Calculated properties

Zn on Ga's site with added H near the interface of Si3N4 on the polar faces of GaN, 3.5 Å inside GaN from interface 1, Si3N4/GaN on the (0001) Ga face
functional: hybrid DFT (HSE06)
remark: one site in one model; its depth differs with its charge
net spin magnetic moment in charge state 0: 0.00 Bohr magnetons

c-BN, C_{B}–Si_{B} complex, charge state 0
functional: DFT (r2SCAN)
average net Bader charge of 2 boron atoms at a distance of 2.8 Å from the defect centre: 2.20 e
average net Bader charge of 2 boron atoms at a distance of 3.0 Å from the defect centre: 2.20 e
Bader effective charge of an individual N atom at a distance of 3.1 Å from the defect center: -2.18 e
average net Bader charge of 2 boron atoms at a distance of 3.7 Å from the defect centre: 2.20 e
Bader effective charge of an individual B atom at a distance of 4.0 Å from the defect center: 2.21 e
Bader effective charge of an individual N atom at a distance of 5.5 Å from the defect center: -2.20 e

a-In–Ga–Zn–O with cation ratio In:Ga:Zn = 3:1:1, O atom (neighbours Zn at 1.84 Å (which has 3 O), Zn at 1.89 Å (4 O), In at 2.07 Å (5 O); 2.65 Å from the defect) at an O vacancy (charge 0; the missing O was bonded to 3 In and 1 Zn; nearest metals In at 1.8 Å, In at 2.1 Å, Zn at 2.4 Å, In at 2.4 Å and Ga at 2.9 Å)
functional: r²SCAN ΔSCF
remark: not checked against measurements; a learned potential made the glass
O 1s core-level shift (CLS) from the mean O binding energy in the pristine film: 0.52 eV

TiSi [Pnma, No. 62], cobalt diffusion by exchange with a vacancy, Ti-site substitution plus Ti vacancy, b < c < a cell convention
functional: DFT (r2SCAN)
Bader charge on Co in the most stable configuration: -0.05 e
magnetic moment of the cobalt atom in the minimum-energy configuration: 0.99 Bohr magnetons
relaxation volume Ω_rel of the lowest-energy state: -7.8 Å^3
shortest Co–Si interatomic distance in the most stable configuration: 2.44 Å

amorphous In-Ga-O with In:Ga = 1:1, O atom (bonded to 3 In at 2.02 to 2.09 Å), defect-free, melt-quenched sample 6
functional: HSE06 on r²SCAN geometries
remark: such values missed their lab check; a learned potential made the glass
¹⁷O QCC (C_Q): 4.72 MHz

Ge(111):H (1 H per top Ge), etch step (*Ge)GeH3 → *GeH + GeH2(g) (GeH2 leaving; once the site has reacted with 2 H2), periodic slab with a lateral area of 1.25 nm²
functional: HSE06-D3(BJ)//r²SCAN+rVV10 with a CCSD(T) cluster correction
remark: r2SCAN+rVV10 missed its lab check on desorption; may include the relief of strain in an etched pit
ΔE_r (final state: separated products): 1.86 eV

hexagonal La2O3 [P-3m1], Al on La's site next to Ge on La's site, charge 0, spin 1/2, about C1 symmetry, nucleus: O with 5 La at 2.43 to 2.80 Å, 3.11 Å from the atom with the most spin, mean of 2 alike
functional: r²SCAN on HSE06 geometries
remark: this charge is never the stable one; in a test radical the isotropic part was over 25% off the all-electron value
¹⁷O hyperfine coupling (A_xx + A_yy + A_zz)/3: -14.0 MHz
anisotropic part b of the ¹⁷O hyperfine interaction (A∥ = a_iso + 2b): -5.31 MHz

the gas-phase ion-pair formation e⁻ + Sc(OAc)3 → Sc(OAc)2⁺ + OAc⁻ + e⁻
functional: B2GP-PLYP-D3(BJ)//ωB97X-D3(BJ)
remark: not checked against measurements
minimum energy thermochemically required for the reaction at 0 K: 8.27 eV

bilayer of GaSe-type Ga2SSe (S-Ga-Ga-Se from the bottom) on GaSe in AbbA BccB stacking, site order bottom to top, uppercase = anion, coherently strained layers
functional: rev-vdW-DF2 with spin-orbit coupling
remark: not checked against measurements
highest valence-band energy minus the top-side vacuum energy, at 0.14 of the way from the Γ point to the K point: -5.565 eV
share of the VBM partial charge density in layer 1 from the bottom: 64 %
share of the VBM partial charge density in layer 2 from the bottom: 36 %
Γ-valley conduction band edge E_c relative to the vacuum level on the upper side: -4.203 eV
proportion of the conduction-band-edge state localised in layer 1 from the bottom: 13 %
proportion of the conduction-band-edge state localised in layer 2 from the bottom: 87 %

4H-SiC, O_{C}–v_{C} complex, on a hexagonal C lattice site and a quasi-cubic C lattice site, respectively, total spin moment 0 μB in the +2 charge state and 1 μB in the +1 charge state
functional: DFT (r2SCAN)
remark: such energies were too low in their lab check
vertical emission energy for recombination of a conduction band electron with the defect in charge state +2: 1.19 eV
vertical photoionization energy for electron emission from charge state +1: 2.25 eV
E_em for hole capture at q = +1 (vertical, if radiative): 0.36 eV
vertical photoionization energy for hole emission from charge state +2: 1.41 eV

reaction step from Al(CH3)3* and MoF5* to Al(CH3)3F* and MoF4* on the Mo(110) facet
functional: harmonic transition-state theory on rev-vdW-DF2
remark: this method missed its lab check on barriers; only an estimate, as no saddle converged; further bonds break past the saddle
log10 k_fwd (s⁻¹ per site, unit coverages) at 200 °C: 6.0
log10 k_fwd (s⁻¹ per site, unit coverages) at 300 °C: 7.5
log10 k_fwd (s⁻¹ per site, unit coverages) at 400 °C: 8.5
log10 k_b (s⁻¹ per site, unit coverages) at 300 °C: 3.0

cleavage of Si2H6* to 2 SiH3* on Si-terminated C54-TiSi2(111) at 10.3 CH3 nm⁻² precoverage, simulation cell of 1.36 nm² in the surface plane
functional: rev-vdW-DF2
remark: this method missed its lab check on clean surfaces' barriers; the layer has a lower arrangement that the search missed; the barrier may be too high, as the path starts above the reactants' lowest state; the surface itself rearranges; the program warned about an electronic state; counts from the reactant's rearranged layer; the top may be too high, as its layer is in a higher form than the reactant's; may include a further rebuilding of the surface; the barrier may be too low, as DFT didn't follow the whole path
transition-state level on the energy profile, with the gas-phase reactant as zero: 3.19 eV